Task: estimate the r²SCAN result for ordered Ba0.5Sr0.5Nb2O6 (P2/m).
Answer: average bond length from Ba to its 10 closest atoms 2.824 Å and average bond length from Sr to its 10 closest atoms 2.780 Å

Q: What does r²SCAN give for AuRhSrBa3 (Pmm2)?
A: The average bond length from Ba to its 10 closest atoms is 3.644 Å.